DFT results

[harmonic transition-state theory on optB88-vdW//rev-vdW-DF2] reaction Ir(EtCp)(cod)* + O* → Ir(cyclo[CCH2CH2CHCHCH2CH2CH])(EtCp)* + OH* on Ir(211) precovered with 7.7 O per nm², 1.82 nm² cell, cod: 1,5-cyclooctadiene (remark: the same calculation in rev-vdW-DF2 missed its lab check on clean surfaces' barriers; may be too fast, as any rise to the separated fragments isn't counted): lg(k_f/s⁻¹) at 200 °C, site-normalised, unit coverages = -2.1, lg(k_f/s⁻¹) at 300 °C, site-normalised, unit coverages = 0.6, lg(k_f/s⁻¹) at 400 °C, site-normalised, unit coverages = 2.5
[HSE06 on r²SCAN geometries] heavily O-doped 4H-SiC (P6_3mc) with 6.25% substitution on the C sublattice (3.0×10²¹ cm⁻³), ordered neutral dopant array, h-type site with 4 silicon neighbours, undoped r2SCAN cell, mirror (m) site symmetry, no spin-orbit coupling (remark: not checked against measurements; the structure may be peculiar to so small a cell; another form is close in energy, and other methods may prefer it; the conduction band edge is ill-defined): shift with doping of the lowest-lying state of the split conduction band minimum (CBM) = -2.980 eV, CB-edge spectral weight in the lowest split level = 9 %, shift with doping of the next-to-lowest level of the split conduction band minimum (CBM) = -0.217 eV, unfolded spectral weight of the second-lowest component of the split conduction band minimum = 19 %, doping-induced shift of the third-lowest CBM sublevel = 0.112 eV, weight of the third-lowest level split from the CBM = 43 %
[DD-PBE0 on HSE06 geometries] h-BN [P63/mmc], C on B's site next to N on B's site, at the measured lattice, charge 0, spin 1/2, about C1 symmetry, nucleus: N with 1 C at 1.28 Å and 1 B at 1.44 Å, 2.21 Å from the atom with the most spin: isotropic hyperfine parameter A_iso of ¹⁴N = 33.7 MHz, dipolar hyperfine coupling T of ¹⁴N (A∥ = A_iso + 2T) = 3.60 MHz, ¹⁴N nuclear quadrupole coupling constant = -4.12 MHz, Voronoi spin population of the atom = 0.057 electrons
[HSE] InAlP2 [P-4m2], Er on Al's site, with the pure elements as reservoirs (remark: the guest's 4f shell is frozen; not checked against measurements): formation energy with the Fermi level at midgap = -0.46 eV, favoured charge state with the Fermi energy at the middle of the band gap = 0.00 e, E_f(q = 0, E_F = E_VBM) = -0.46 eV